Calculated properties

## Cd₂AsI (space group P6̄m2, hexagonal)
MACE-MPA-0 (machine-learned potential) results
elastic stiffness constant C11: 35.15 GPa
elastic stiffness constant C12: 55.48 GPa
elastic stiffness constant C13: 22.05 GPa
elastic stiffness constant C33: 70.29 GPa
elastic stiffness constant C44: 0.91 GPa

## Ni₂CoSi (space group Fm3̄m, cubic)
SevenNet-l3i5 (machine-learned potential) results
elastic stiffness constant C11: 168.4 GPa
elastic stiffness constant C12: 172.5 GPa
elastic stiffness constant C44: 96.56 GPa